Within HSE06 on r²SCAN geometries, a Zn atom (neighbours O at 1.92, 2.01 and 2.14 Å; nearest metal Zn at 2.68 Å; 3.04 Å from the defect) with the most spin in its sphere at an O vacancy holding one H (charge 0; as H on metal; the missing O was bonded to 3 In; nearest metals In at 2.0 Å, In at 2.0 Å, In at 2.3 Å, Zn at 2.8 Å and Zn at 3.0 Å) in amorphous In-Ga-Zn-O (In:Ga:Zn = 4:2:3) (remark: not checked against measurements; a learned potential made the glass; it may ionize in a larger cell; the isotropic part lacks core polarization; this form is never the stable one in HSE06) is found to have an isotropic ⁶⁷Zn hyperfine coupling constant of 532 MHz, a ⁶⁷Zn HFC tensor principal value of least magnitude of 520 MHz, a zinc-67 principal hyperfine parameter A of intermediate magnitude of 522 MHz and a ⁶⁷Zn hyperfine coupling A_zz (largest-magnitude principal value) of 553 MHz.
The band of the antisymmetric deformation of CH3 bonded to N (mixed with the bend of CH bonded to two C and Hf; 12 modes per cell) at the reacting site after the step HfCp(NMe2)3 → Hf(C5H5)(NMe2)2* + NMe2* on clean Si(100)-p(2×2) with buckled dimers (1.2 nm² cell) was studied in rev-vdW-DF2 (remark: not checked against measurements; the product may have lower forms), where its out-of-plane IR intensity per cell equals 7.4 km/mol.
Within r²SCAN on HSE06 geometries, O on C's site next to a vacancy of C in C (Fd-3m) (charge +1, spin 1/2, about Cs symmetry, nucleus: C with 4 C at 1.54 to 1.57 Å, 4.39 Å from the atom with the most spin, mean of 2 alike) (remark: may be spin-contaminated; in a test radical the isotropic part was over 25% off the all-electron value) is found to have an isotropic ¹³C hyperfine coupling constant of -21.7 MHz and a ¹³C anisotropic hyperfine parameter b (A∥ = a + 2b) of -3.50 MHz.
Within r²SCAN+rVV10, a top Al atom (originally bonded to 6 F) carrying 2 CH3CN on α-AlF₃(011̄2) at its sixfold-coordinated site (1.92 nm² cell) (remark: a state may be metastable) is found to have a Bader charge of the Al atom of 2.63 e, a total Bader charge of the ligands of 0.10 e, a Δz of the Al atom (positive outward) of 1.40 Å, a length of the shortest bond between Al and a surface atom of 1.76 Å and a CN of Al to the surface (remaining bonds, excluding ligands) of 3.
Within ωB97M-V/SMD//B3LYP-D4, the second transition state in the aqueous cleavage of the Si-Si bond of Si(OSiH3)(SiH3)2-SiH3 (a cluster model of silicon under its native oxide) by HF2⁻ (3 further explicit waters, etchant at 1 mol/L, associative path; at this point: Si-Si breaks) is found to have a bond order (Wiberg) of the Si–Si linkage to the departing fragment of 0.27, an IAO charge on the central Si atom of 1.01 e and an IAO charge on the leaving Si of -0.19 e.
IrF₆* dissociation to IrF₅* and F* on the Al/Ir-terminated IrAl(110) surface at a preadsorbed CH₃CH(CH₂)CH₃ coverage of 2.9 nm⁻² (1.02 nm² cell) was studied in optB88-vdW//rev-vdW-DF2 (remark: the same calculation in rev-vdW-DF2 missed its lab check on clean surfaces' barriers; any barrier to entering the layer is left out), where its transition-state energy relative to the gas-phase reactant equals -5.57 eV.
A substitutional fluorine impurity at the oxygen site next to a substitutional lithium impurity at the gallium site (F_O–Li_Ga) in monoclinic Ga₂O₃ (charge +1, spin 1, on the Ga site with 4 O at a mean 1.84 Å and the O site with 3 Ga at a mean 1.91 Å, about Cs symmetry, nucleus: F with 1 Li at 1.88 Å and 2 Ga at 2.04 Å, part of the defect, 3.02 Å from the atom with the most spin) was studied in DD-PBE0 on HSE06 geometries, where its isotropic ¹⁹F hyperfine coupling constant equals -0.71 MHz, its anisotropic ¹⁹F hyperfine constant b (A∥ = a + 2b) equals 3.48 MHz and its local spin population from Voronoi analysis equals 0.002 electrons.
Within PBEsol, NbSi₂ (P6₂22) (C40 structure, in shear on (0001) along [-12-10], other stresses relaxed) is found to have a true shear stress τ at γ = 1.4% of 1.93 GPa, a true shear stress τ at γ = 3.5% of 4.81 GPa, a true shear stress τ at γ = 7% of 9.50 GPa, a true shear stress τ at γ = 10.5% of 13.9 GPa, a true shear stress τ at γ = 14% of 17.7 GPa and a true shear stress τ at γ = 17.5% of 20.6 GPa.
thermal ALD of CoSi2 on Si-terminated CoSi2(111) from Co(tmeda)Cl2, then SiH4, then H2 (doses: 10 Pa for 2 s then 100 Pa for 10 s then 100 Pa for 10 s, with 5 s purges, tmeda: tetramethylethylenediamine) was studied in a mean-field microkinetic model on RPBE//rev-vdW-DF2 (worse than guessing on published processes) (remark: this model missed its lab check; growth from the precursor alone may be false; the precursor already loosens a ligand as it lands; the model has no sink for the precursor's carbon, so any that stays limits growth; some by-products' volatility is assumed; saturation is unsure, as dense layers rebuild the surface; self-limited growth), where its net areal density of Co atoms added per cycle at 200 °C equals 1.5 atoms/nm², its net areal density of Si atoms added per cycle at 200 °C equals 2.9 atoms/nm², its net areal density of Co atoms added per cycle at 300 °C equals 0.77 atoms/nm², its net areal density of Si atoms added per cycle at 300 °C equals 1.5 atoms/nm², its net areal density of Co atoms added per cycle at 400 °C equals 0.52 atoms/nm² and its net areal density of Si atoms added per cycle at 400 °C equals 1.0 atoms/nm².
Ta_Si at the Si core of the basal-plane 90° Shockley partial dislocation in SiC (P6₃mc) (4H polytype, Burgers vector 1/3⟨1-100⟩, line along ⟨11-20⟩, glide plane (0001), core structure: glide set, with the single-period reconstruction, one defect per 12.3 Å of line) was studied in r2SCAN, where its nearest-neighbor distance of Ta at the dislocation core, charge state +1 equals 2.03 Å, its Loewdin partial charge of the tantalum atom at the dislocation core, for overall defect charge +1 equals 1.28 e, its distance of the lowest-energy site from the dislocation core centre, charge state +1 equals 2.4 Å and its excess Voronoi volume, in the undecorated dislocation core, of the lowest-energy site for defect charge +1 equals 6.2 %.
Within r²SCAN+rVV10, the reaction Si-O + H2S → Si-SH + H-O of one molecule with one Si-O bond in amorphous SiOCN with 11 at.% H (Si₄₀O₄₀N₁₈C₁₀H₁₄ model) (at one 1.66 Å bond picked as typical, with the attacked Si bonded to 2 O, 1 N and 1 C, and the leaving O to 2 Si at an angle of 120° to the bond, with the molecule beside it, before it reacts) (remark: the glass is a bond-switching model) is found to have a separation between the Si under attack and the departing O of 1.66 Å, a separation between the Si under attack and the incoming molecule's S of 4.24 Å, an internuclear distance r from the transferred H to the S of the attacking molecule of 1.34 Å and an interatomic distance between the departing O and the migrating H of 3.45 Å.
Within r2SCAN, an O atom (bonded to 3 Ga at 1.82 to 2.15 Å) in In-Ga-O in the amorphous phase (In:Ga at. ratio 1:2) (defect-free, quenched sample 6) (remark: such values missed their lab check; a learned potential made the glass) is found to have a ¹⁷O NMR quadrupolar coupling parameter C_Q of 5.69 MHz and an asymmetry parameter η of the electric field gradient tensor of 0.56.